Simulation summary

Crystal; Space group; Functional; Result
orthorhombic SeOF2; Pca21; hybrid DFT (HSE06); calculated least direct gap 5.75 eV
rhombohedral PtLi3Si; R3m; DFT (PBE); formation energy -0.61 eV/atom